Within r2SCAN-D4//ωB97X-D3(BJ), the gas-phase dissociative electron attachment e⁻ + Fe(iPr-amd)2 → Fe(iPr-amd)⁻ + iPr-amd (iPr-amd: N,N'-diisopropylacetamidinato) (remark: not checked against measurements) is found to have a thermochemical onset at 0 K of 3.59 eV.

Within r2SCAN, N at a vacancy of Cu near Cu on Al's site in AlCu [C2/m] (replacing one 4i Al atom whose nearest neighbor is Cu at 2.50 Å, cell with β = 125°) is found to have a N offset from the closest perfect-lattice Cu site of 1.41 angstrom.

Within HSE06, the N$_{\mathrm{O}}$ defect in hexagonal La$_2$O$_3$ [P$\bar{3}$m1] (net magnetization 1 μB (q = +4), 2 μB (q = +3), metastable geometry for q = +4) (remark: may be a broken-symmetry spin state; one charge is never the lowest (negative U); such values missed their lab check) is found to have a reorganisation energy λ for q = +4, starting at the q = +3 equilibrium geometry of 0.77 eV, a dimensionless Huang–Rhys coupling constant S for the defect relaxing in charge state +4 from its charge +3 geometry of 27, a ħω_eff, charge state q = +4, along the +4/+3 configuration coordinate of 21 meV, a reorganisation energy λ for q = +3, starting at the q = +4 equilibrium geometry of 1.07 eV, a dimensionless Huang–Rhys coupling constant S for the defect relaxing in charge state +3 from its charge +4 geometry of 39 and a ħω_eff, charge state q = +3, along the +4/+3 configuration coordinate of 22 meV.

[Au(HSO$_4$)(H$_2$O)] in aqueous solution (linear, singlet, ligand bound by 1 sulfuryl O, protonated at sulfuryl O; ligand, in any protonation state: sulfate) was studied in ωB97M-V/SMD//B3LYP-D4 with no outer waters, where its IAO charge on Au equals 0.59 e, its intrinsic atomic orbital charge on the hydrogen sulfate ligand equals -0.78 e, its q$_{IAO}$(H2O ligand) equals 0.19 e and its IAO charge on the most positive H equals 0.456 e.

Within B3LYP-D4/C-PCM, the intermediate in the aqueous cleavage of the Si-O bond of Si(OH)-O at a corner of the cube Si8O12, whose other corners bear H (a cluster model of SiO2) by HF with H3O⁺ (3 further explicit waters, etchant at 1 mol/L, its parts already together, associative path; at this point: adduct) is found to have an interatomic distance r(Si-O) for the bond to the departing group of 1.657 angstrom, a new Si–F bond length of 1.780 angstrom and an angle between the newly formed bond and the leaving-group bond of 88 deg.

gaseous SiF3(NEt2) (name: (diethylamino)trifluorosilane) was studied in binary-encounter-Bethe (BEB) theory on G0W0 levels//ωB97X-D3(BJ) (remark: not checked against measurements), where its total electron-impact ionization cross section at 70 eV equals 18.3 Å², its total electron-impact ionization cross section at 100 eV equals 18.6 Å², its total electron-impact ionization cross section at 200 eV equals 15.6 Å², its total electron-impact ionization cross section at 500 eV equals 9.55 Å² and its total electron-impact ionization cross section at 1000 eV equals 5.90 Å².

a PtSSe (S-Pt-Se from the bottom) on HfS$_2$ bilayer sliding from AbC AbC to AbC BcA stacking (sites labeled bottom to top, uppercase for anions and lowercase for cations, strained to the same lattice parameter) was studied in optB86b-vdW (remark: not checked against measurements), where its cell parameter a equals 3.619 angstrom, its electrostatic potential step change (top − bottom, in vacuum) equals 107.2 mV and its switchable P_2D (half the absolute change in vertical dipole per area) equals 0.475 pC/m.

Within HSE06 on r2SCAN geometries, an O atom (bonded to 3 In; 3.19 Å from the defect) at interstitial H (charge -1; as H on metal; nearest metals Zn at 1.7 Å, In at 2.0 Å, Ga at 3.0 Å, In at 3.3 Å and Zn at 3.4 Å) in amorphous In-Ga-Zn oxide (In:Ga:Zn = 3:2:1) (remark: such values missed their lab check; a learned potential made the glass; usually not the lowest form at this charge; includes a lasting rearrangement of the glass) is found to have a ¹⁷O quadrupolar coupling constant C_Q of 6.06 MHz.

The F$_{\mathrm{O}}$-H$_{\mathrm{i}}$ associate in cubic O$_3$Sc$_2$ (charge 0, C1 symmetry, local vibrational mode: the 3rd highest of 3) was studied in RPBE at r2SCAN's lattice, where its harmonic vibrational frequency (80-site supercell, single k-point) equals 899 cm⁻¹.

Within ωB97X-D3(BJ), gaseous W(CO)5(SMe2)⁺ (doublet, cation of: pentacarbonyl(dimethyl sulfide)tungsten) is found to have a zero-point vibrational energy (ZPVE) of 3.246 eV.

Within HSE06, the Ga$_{\mathrm{Si}}$-Ge$_{\mathrm{Si}}$ associate in alpha-quartz O$_2$Si [P3$_2$21] (charge +1, spin 1, about C1 symmetry, nucleus: O with 2 Si at 1.59 to 1.64 Å, 4.88 Å from the atom with the most spin) is found to have a spin-up minus spin-down p occupation in the atom's PAW sphere of 0.064 electrons.

An ordered monolayer of the amine C18H39N (R-NH2 → RNH2*, R = octadecyl) on bare Ir(111) surface was studied in r2SCAN+rVV10 on rev-vdW-DF2 geometries (remark: this kind of calculation missed its lab check), where its most stable coverage by energy per molecule (among 3.93, 4.49 and 5.24) equals 3.93 molecules/nm².

Within RPBE-D3//r2SCAN+rVV10, pyridine adsorbed on bare Si(111), with adatoms and rest atoms (2×2) (associative (non-dissociative) adsorption at 0.65 nm⁻²) (remark: the same calculation in r2SCAN+rVV10 missed its lab check) is found to have an adsorption energy E$_{ads}$ (negative = exothermic) of -1.00 eV.

Within transition-state theory on r2SCAN+rVV10, the reaction W-O + H2S → W-SH + H-O of one molecule with one W-O bond in WO$_3$ in the amorphous state (at one 1.7 Å bond picked for a low transition state, with the attacked W bonded to 4 O, and the leaving O to 1 W) (remark: not checked against measurements; a learned potential made the glass; other bonds change too; its cells are open ones, with large voids; may be several orders of magnitude too high; the search is unsure in glasses with a metal; includes the molecule's move from another atom, where it may react more easily; the attacked bond doesn't fully break; no tunnelling or back reaction) is found to have a log10 rate coefficient (s⁻¹, molecule already at the bond, 25 °C) of 4.9.

Within LAK ΔSCF on r2SCAN geometries, a Zn atom (neighbours O at 1.93, 1.93, 2.06 and 2.15 Å; nearest metal Ga at 3.09 Å; 2.27 Å from the defect) at an O vacancy (charge +2; the missing O was bonded to 3 Ga and 1 Zn; nearest metals Zn at 2.3 Å, Ga at 2.4 Å, Ga at 2.5 Å, Ga at 2.6 Å and Ga at 3.2 Å) in amorphous ternary oxide containing gallium and zinc in a mole ratio of 5 to 1 (remark: not checked against measurements; a learned potential made the glass; includes a lasting rearrangement of the glass; without the cell's charged background, about 0.2 eV higher per unit of positive charge) is found to have an E$_B$(Zn 2p) − ⟨E$_B$(Zn 2p, defect-free film)⟩ of 0.59 eV.

HCOOH adsorbed on Ge(100)-(2×1), with one Cl on each dimer atom (coverage 0.78 per nm², intact) was studied in r2SCAN+rVV10, where its net atoms-in-molecules (Bader) charge on the adsorbate equals -0.03 e and its ΔE$_{vac}$ on adsorption equals -0.33 eV.